DFT results

Compound  Symmetry  Case  Theory  Volume [Å³/atom]
Cd4Pd3  No. 71  -  GGA-PBEsol  17.1
NbNi2Sn2Y  No. 160  -  r²SCAN  19.5
Ag3BiSe4  No. 25  -  GGA-PBEsol  27.4
Mg4Se2SnTe3  No. 160  -  PET-OMAD-S (machine-learned potential)  24.5
Cu4FeAl5  P4/mmm  -  GGA-PBEsol  12.6
Ge7C  P-43m  +0.8% biaxial strain in the (111) plane  r²SCAN  20.0
FeNi2Ta  No. 38  -  EAM (force field)  12.0
InAlO3  R3c  -1.5% biaxial strain in the (0001) plane  PET-MAD-S 1.6 (machine-learned potential)  10.0